We ran phonons at Γ and the response to a field (r2SCAN+rVV10) on Bi2Te3 in P-3m1 (temperature: 600, bands: hse06, carriers: holes, doping: 19) and found that its static permittivity, as AMSET was given it is 54.8 and its polar phonon's effective energy is 16 meV.
We ran phonons at Γ and the response to a field (r2SCAN) on CsYTe₂ (cesium yttrium telluride) in R3̄m (temperature: 900, bands: hse06, carriers: holes, doping: 19) and found that its static permittivity, as AMSET was given it is 11.6 and its polar phonon's effective energy is 19 meV.